Computed values

According to LDA, monoclinic BaSrLaTaO6 (Cm, No. 8) has an electron effective mass m* of 0.84 m_0. At the HSE06 level, InScGe2O7 (C2) (C2 order with 33% unlike pairs) (remark: doubtful: this method may have relaxed the cell to another structure than the given one) shows a calculated E_gap of 4.79 eV. According to QSGW, tetragonal B4P3As (I-42m, No. 121) (under uniaxial strain of -3% in the [001] direction) has a calculated E_gap of 1.55 eV. According to HSE06+D3(BJ), C10H18Br2N4Se2Sn (P-1) has a calculated direct gap Eg,dir of 4.430 eV. According to PBEsol+DMFT, NiVO4 (Imma) has a largest lasting magnetic moment of any d shell in the paramagnetic regime of 0.929 μB and a largest instantaneous d-shell magnetic moment of 1.426 μB. At the LDA level, tetragonal PbZn4S5 (I4/mmm, No. 139) shows an electronic DOS in a window of about ±0.2 eV centered on the Fermi energy of 0.131 states/eV per atom. According to SevenNet-l3i5 (machine-learned potential), orthorhombic ScHfAu4Si2 (Amm2, No. 38) (under biaxial strain of -1.6% in the (001) plane) has a volume of 17.6 Å^3/atom. According to PBEsol+D3(BJ), hexagonal BaHSeI (P6_3mc, No. 186) has a direction-averaged hole mass mh (harmonic mean) of 1.825 m_0. At the PET-OMat-S (machine-learned potential) level, trigonal PbZnBiH (P3m1, No. 156) shows a formation energy of 0.18 eV per atom. According to r2SCAN, cubic H8N2ClF (F-43m, No. 216) (under 7.5 GPa pressure) has a calculated direct gap Eg,dir of 7.136 eV. According to N12, rhombohedral Cu3S2Se (R3m, No. 160) has an elastic constant C33 of 137.3 GPa, an elastic constant C44 of 16.08 GPa, a ν_VRH of 0.416, a longitudinal acoustic velocity (polycrystalline average) of 4.466 km s⁻¹, a transverse wave speed cT in a polycrystalline solid of 1.690 km s⁻¹ and a Debye temperature (elastic) of 218.2 K. According to vdW-DF3-opt2, trigonal MgLaNi2Ga2 (P-3m1, No. 164) (under biaxial strain of +1.6% in the (0001) plane) has a volume of 18.1 Å^3/atom.